Computed values

* CuInSe2 (Pmn21), (100) surface, 4.1 Å film: DFT (PBE) electron affinity 4.4 eV [measured: CuInSe2 (I-42d): electron affinity 4.58 eV]
* CsGaS2-mC16 (C2/c), (001) surface, 11.0 Å film: DFT (PBE) electron affinity 2.6 eV
* BaSnO2 (barium tin oxide) (P21/c), (010) surface plane, 10.9 Å slab: DFT (PBE) electron affinity 0.9 eV
* ordered WSe1.75S0.25 (R3m), ultrathin sheet, 2L: HSE06@PBE (remark: doubtful) electron affinity 3.2 eV
* Ga3AsSb2 (I-4m2), (100) surface plane, 6.3 Å slab: r2SCAN+D4 electron affinity 4.6 eV
* InGaSeTe, sheet: revPBE+D3 (remark: doubtful) electron affinity 4.2 eV
* Sc3C2F (P-3m1), (11-20) surface plane, 5.0 Å slab: hybrid DFT (HSE06) electron affinity 2.7 eV
* In2AlPAs2 (Cm), (010) surface, 6.2 Å film: hybrid DFT (HSE06) electron affinity 4.5 eV